α-cristobalite SiO2(101) with 4.9 F atoms per nm², ligand transfer F* + Si(CH3)4 → CH3* + SiF(CH3)3, which hands CH3 to a top Si atom (originally bonded to 3 O and 1 F), 1.63 nm² cell; transition-state theory on HSE06-D3(BJ)//r²SCAN+rVV10 (remark: r2SCAN+rVV10 missed its lab check on barriers); log10(k/s⁻¹) from the adsorbed state at 150 °C -18.6; log10(k/s⁻¹) from the adsorbed state at 250 °C -12.8; log10(k/s⁻¹) from the adsorbed state at 350 °C -8.8
La3B2N4 (#71), r2SCAN structure, axes a < b < c; r²SCAN + Boltzmann transport with a constant mean free path (remark: not checked against measurements); orbital contribution to the transverse MR ratio (3-axis avg., B·λ = 100 T·nm) 0.36 %; orbital contribution to the transverse MR ratio (3-axis avg., B·λ = 1000 T·nm) 15 %; orbital magnetoresistance with field parallel to current (average of three axes, B times mean free path = 100 T nm) 0.090 %; orbital magnetoresistance with field parallel to current (average of three axes, B times mean free path = 1000 T nm) 5.1 %
cassiterite (SnO2), vacancy on the tin sublattice, charge -2, spin 1, about Ci symmetry, nucleus: Sn with 6 O at 2.06 to 2.08 Å, 3.57 Å from the atom with the most spin, mean of 2 alike; r²SCAN on HSE06 geometries (remark: this charge is never the stable one); atomic spin population (Voronoi partitioning) -0.001 electrons
amorphous InGaZnO4 (cooled at 3 K/ps), H atom (neighbours Zn at 2.21 Å (which has 4 O); nearest O at 2.52 and 2.57 Å; H at 0.767 Å) at an O vacancy holding two H (charge +1; as H2; the missing O was bonded to 1 In, 1 Ga and 1 Zn; nearest metals In at 2.1 Å, Zn at 2.4 Å, Zn at 2.9 Å, Ga at 3.0 Å and Ga at 3.2 Å); LAK on r²SCAN geometries (remark: not checked against measurements; a learned potential made the glass; it may ionize in a larger cell; this form is never the stable one in HSE06); ¹H a_iso 130 MHz; ¹H A-tensor principal value (smallest by absolute value) 128 MHz; ¹H HFCC (intermediate-magnitude principal component) 129 MHz; ¹H A-tensor principal value (largest by absolute value) 132 MHz
unpassivated Ge(100) p(2×2) surface with buckled dimers, reaction HfCl3* → HfCl2* + Cl* (further dissociation; following HfCl4 → HfCl3* + Cl*; the grafted Hf is bonded to two Ge of the surface), 1.28 nm² cell; RPBE//r²SCAN+rVV10 (remark: not checked against measurements; other bonds change too); reaction energy ΔE 0.32 eV
an isolated pair of neutral Sr and In atoms, lowest electronic state found, positive if the In end is positive; scalar-relativistic r²SCAN; dipole at 1.3 Å internuclear separation -8.04 D; dipole at 1.4 Å internuclear separation -8.20 D; dipole at 1.5 Å internuclear separation -8.25 D; dipole at 1.6 Å internuclear separation -2.47 D; dipole at 1.8 Å internuclear separation -2.40 D; dipole at 2 Å internuclear separation -2.38 D
bare InP(001)(2×4) mixed-dimer surface, reaction Zn(C2H5)2(g) → ZnC2H5* + C2H5* (dissociative adsorption; ZnC2H5 goes to the P atom and C2H5 to the In atom) at the two atoms of one dimer (bare In and bare P), 2.77 nm² cell; RPBE//r²SCAN+rVV10 (remark: not checked against measurements); binding energy before reaction (negative if bound) 0.23 eV; reaction energy relative to the separated reactants -0.61 eV
β1-ZnNi (#123); r²SCAN + Boltzmann transport (remark: this method missed its lab check); EMFP at 295 K, ∥ a (ρλ product / phonon-limited resistivity) 27.7 nm; phonon-limited electron mean free path at 295 K along the c axis, calculated as ρλ divided by the phonon-limited resistivity 25.3 nm; electron mean free path along [100], weighted by contribution to the current, at 295 K 29.2 nm; current-weighted electron MFP along c at 295 K 27.7 nm
monoclinic HfO2 (P21/c), La on Hf's site next to a vacancy of O, on the O site with 3 Hf neighbours at a mean 2.08 Å, net spin 1 μB at charge +2 and 0 μB at charge +1; DD-r²SCAN (remark: from an extrapolated curve; such values missed their lab check); Franck–Condon relaxation energy in charge state +2 after a vertical transition from charge state +1 1.09 eV; S (q = +2, from the q = +1 geometry) 36
β-Si3N4, nitrogen-site carbon, on the N site with 3 Si neighbours at a mean 1.73 Å, net spin 1 μB at charge 0 and 0 μB at charge -1, in a metastable form at charge -1; HSE06 (remark: such barriers missed their lab check, and real ones can be far lower); classical electron-capture energy barrier from the crossing of the configuration-coordinate curves, initial charge 0 1.73 eV; Eb (Marcus), electron capture, q = 0 1.80 eV; classical hole trapping barrier from configuration-coordinate potential energy curves, defect charge -1 before capture 0.96 eV; Marcus barrier for hole capture in charge state -1 0.79 eV
Cu (#225), B_i–F_Cu defect pair, 108-site supercell, 3.49 Å apart, sharing no host neighbours, B beside 6 Cu; PBEsol on rescaled r²SCAN geometries (remark: not checked against measurements; the lone B has another site of nearly the same energy; the interaction reaches far, so further shells and periodic images may matter); binding energy (positive for attraction) 0.133 eV
tricarbonyl(1,3-cyclohexadiene)ruthenium adsorbed on Mo(110), with half a layer of O in threefold hollows (2×1), coverage 0.89 per nm², intact; r²SCAN+rVV10 (remark: at best metastable, as a reacted form is lower in r2SCAN+rVV10); net atoms-in-molecules (Bader) charge on the adsorbate -1.21 e; ΔΦ_ads -1.07 eV
gaseous Al(O)H⁺, doublet, cation of: hydridooxoaluminium; ωB97X-D3(BJ); Hirshfeld charge on Al 1.16 e; Hirshfeld charge on O -0.15 e; Hirshfeld charge on H -0.01 e; Al Hirshfeld spin population 0.08; O Hirshfeld spin population 0.93; H Hirshfeld spin population -0.01
gaseous Rh(hfac)(cod), name: (1,5-cyclooctadiene)(hexafluoroacetylacetonato)rhodium; r²SCAN-D4//ωB97X-D3(BJ) (remark: not checked against measurements); IE_v 7.63 eV; adiabatic ionization potential 7.49 eV; EA_v 1.08 eV; EA_adiab 1.61 eV; VDE of the anion 1.82 eV
aqueous-phase complexation reaction NbO(OH)3(H2O)2 + C6H8O7 ⇌ Nb(C6H6O7)(OH)3 + 3 H2O, ligand, in any protonation state: citrate; ωB97M-V/SMD//B3LYP-D4 with no outer waters (remark: not checked against measurements, and ωB97M-V/SMD's mean absolute error on binding constants is 8.1 log units); log10 equilibrium constant (25 °C) 8.1; standard Gibbs free energy change for the reaction at 25 °C -46.1 kJ mol⁻¹
H_O in a-GaZnO (Ga:Zn = 2:1), charge -1, with H bonded to Ga at 1.57 Å, and 2.38 Å from the nearest O; r2SCAN (remark: a learned potential made the glass; this method's wavenumbers just missed their lab check); frequency of the highest harmonic H mode 1875 cm-1; Bader charge on H -0.45 e
amorphous ternary oxide containing gallium and zinc in a mole ratio of 5 to 1, O atom (bonded to 2 Ga and 1 Zn; to 3 Ga and 1 Zn without the defect; 1.91 Å from the defect) at an O vacancy holding one H (charge +1; as H on metal; the missing O was bonded to 3 Ga; nearest metals Ga at 1.7 Å, Ga at 1.8 Å, Ga at 2.2 Å, Ga at 3.5 Å and Ga at 3.5 Å); r2SCAN (remark: such values missed their lab check; a learned potential made the glass); NQCC C_Q for ¹⁷O 5.61 MHz; electric-field-gradient (EFG) asymmetry η 0.54
NiSrSi3 (#107), r2SCAN structure; LAK + Boltzmann transport with a constant mean free path (remark: not checked against measurements); orbital contribution to the transverse MR ratio (3-axis avg., B·λ = 100 T·nm) 1.3 %; orbital contribution to the transverse MR ratio (3-axis avg., B·λ = 1000 T·nm) 33 %; orbital magnetoresistance with field parallel to current (average of three axes, B times mean free path = 100 T nm) 0.59 %; orbital magnetoresistance with field parallel to current (average of three axes, B times mean free path = 1000 T nm) 13 %
bare Pt(111), MoO2Cl2 adsorbed on a full inhibitor layer of ethanol (bound by EtOH → C2H5O* + ½ H2; 4.2 per nm²), 1.67 nm² cell; transition-state theory on r²SCAN+rVV10 (remark: not checked against measurements; the reference layer relaxed to a lower form; with estimated vibrations); Arrhenius activation energy for molecular desorption (400 °C) 0.61 eV; log10 of the attempt frequency for molecular desorption in s⁻¹ at 400 °C 16.9; lg(k_des/s⁻¹), molecular desorption, T = 250 °C 11.0; lg(k_des/s⁻¹), molecular desorption, T = 400 °C 12.3; lg(k_des/s⁻¹), molecular desorption, T = 550 °C 13.1
one Nb adatom on a free-standing one-layer h-BN sheet with a single B vacancy whose 3 rim atoms are O in place of the host atoms; RPBE on r²SCAN+rVV10 geometries (remark: not checked against measurements; assumes that the spin changes freely); trans-sheet penetration energy barrier measured from the deepest adsorption or binding site 1.73 eV
the reaction Zn(acac)* → Zn* + acac* on Ir(111), acac: acetylacetonate; rev-vdW-DF2 (remark: this method puts whole depositions too far uphill); energy of reaction with all species adsorbed separately 0.21 eV
3-atom Rh cluster on bare distorted cubic TaN(100), lowest form found, unreacted with the surface; PBEsol (remark: the same calculation in r2SCAN+rVV10 missed its lab check; a soft, vacancy-free slab, unlike the real crystal); energy gain per atom on clustering of isolated adatoms (positive if clustering is favorable) 0.30 eV; binding energy of one atom to the rest of the adsorbed cluster, relative to an isolated adatom (positive if bound) 0.50 eV; per-atom energy with the bulk metal as zero 1.14 eV; binding energy per atom relative to free atoms (positive = bound) 5.54 eV
gas-phase reaction CoCl2 + NH3 → CoCl(NH2) + HCl; PBE0-D3(BJ) (remark: not checked against measurements); ΔrH(298 K) 100.8 kJ mol⁻¹; entropy of reaction, ΔS_rxn (T = 298 K, P = 1 bar) 14 J/(mol K)
CoSi2(111) surface reaction SiClN(C(CH3)(NCH(CH3)2))(CH(CH3)2) → iPr-amd + SiCl (Si termination, all species adsorbed), iPr-amd: N,N'-diisopropylacetamidinate; rev-vdW-DF2 (remark: not checked against measurements); energy of reaction with all species adsorbed separately 0.09 eV